First-principles data

[PBE+D3(BJ)] CdSe (space group Fm-3m), started as rocksalt (remark: doubtful): electronic density of states near the Fermi level (within about 0.4 eV) = 0.164 states/eV per atom